Calculated properties

MACE-MPA-0 (machine-learned potential) run on Mn2Ir5Rh5 in Pmmm, 1 + 1 superlattice finished: volume per atom = 14 A^3/atom
PBEsol+DMFT run on L21 Fe2MnSi finished: largest screened d-shell local moment in the paramagnetic phase = 2.661 μ_B, largest instantaneous d-shell magnetic moment = 3.007 μ_B
r2SCAN meta-GGA run on Co4FePt in Amm2, no. 38 finished: net spin moment = 1.8 Bohr magnetons per atom
r2SCAN meta-GGA run on HgIn4SSeTe in P2/m, no. 10, SL with (m, n) = (1, 1) finished: DOS near E_F (about ±0.4 eV) = 0.321 states/eV per atom
SevenNet-0+D3(BJ) (machine-learned potential) run on AlGaSSe in P3m1, no. 156 finished: bulk modulus K = 24 GPa
PET-OMat-S (machine-learned potential) run on AgInS2 in R-3m finished: C11 = 115.4 GPa, C12 = 50.70 GPa, C13 = 48.47 GPa, C33 = 90.86 GPa, C44 = -7.47 GPa
r2SCAN meta-GGA run on CLaNbSi2V in P4/mmm, no. 123, SL with (m, n) = (2, 2) finished: formation energy = -0.7 eV per atom
r2SCAN meta-GGA run on HfZrTiAlN in Amm2, 1 + 1 superlattice finished: formation energy = -1.1 eV per atom
r2SCAN meta-GGA run on Li4ReWS6 in R32, 2 + 2 superlattice finished: DOS near E_F (about ±0.4 eV) = 0.450 states/eV per atom
MVS run on Co2Ga4Mn in P4/mmm, no. 123 finished: DOS near E_F (about ±0.4 eV) = 0.531 states/eV per atom, DOS spin polarization near E_F = 1.60 %, largest atomic spin magnetic moment = 3.140 μ_B
r2SCAN meta-GGA run on RhAl2Cu2 in P4/m, 1 + 1 superlattice finished: mass density = 7.312 g/cc, mean nearest-neighbor separation = 2.551 Å, lattice parameter a = 6.171 Å, unit-cell edge length c = 3.387 Å, mean Cu–neighbor distance (12 nearest neighbors) = 2.640 Å, mean Al–neighbor distance (12 nearest neighbors) = 2.647 Å
HSE06 hybrid DFT run on GeS4Sn in P222_1, no. 17, SL with (m, n) = (2, 2) finished: formation energy = -0.4 eV per atom
DFT (PBEsol) run on MgAlGaSe4 in P222, 3 + 3 superlattice finished: volume per atom = 25 A^3/atom
mTASK run on Al2CuRu2 in I4mm, no. 107 finished: DOS near E_F (about ±0.4 eV) = 0.772 states/eV per atom
AM05 run on K6OS2 in P-3m1 finished: formation energy = -1.0 eV per atom
HSE06 hybrid DFT run on AsMoP in Pmc2_1, no. 26, SL with (m, n) = (1, 1) finished: computed band gap = 0.0 eV
SCAN run on NSc in P4_2/mnm, no. 136 finished: median energy of optical transitions = 6.210 eV
DFT (PBEsol) run on Sc3Pt2 in P-3m1 finished: formation energy = -1.0 eV per atom
PET-OMat-S (machine-learned potential) run on PdPtNi2Ge2 in P21/m, 2 + 2 superlattice finished: bulk modulus K = 171 GPa
MACE-MPA-0 (machine-learned potential) run on AsCsCu3KPRb in R3m, no. 160, SL with (m, n) = (1, 1) finished: G_H = 5.21 GPa, polycrystalline Young's modulus (Hill) = 13.63 GPa, C11 = 22.27 GPa, C12 = 2.51 GPa, C13 = 8.43 GPa, C33 = 24.71 GPa
PET-OMat-S (machine-learned potential) run on Mg2PbSe2SnTe2 in P3m1, no. 156, SL with (m, n) = (1, 1) finished: formation energy = -0.7 eV per atom
HSE06 hybrid DFT run on Co2NbTa2Ti2W in P-4m2, no. 115, SL with (m, n) = (2, 2) finished: volume per atom = 15 A^3/atom
PBEsol+DMFT run on Nb2Co3Ge in P63/mmc finished: largest screened d-shell local moment in the paramagnetic phase = 0.173 μ_B, largest instantaneous d-shell magnetic moment = 1.745 μ_B, mass enhancement m*/m = 1.308
r2SCAN meta-GGA run on MgO6Si2Sn, two-dimensional structure, parallel-stacked bilayer, Sn on top of Mg (remark: doubtful) finished: electron affinity (EA) = 0.6 eV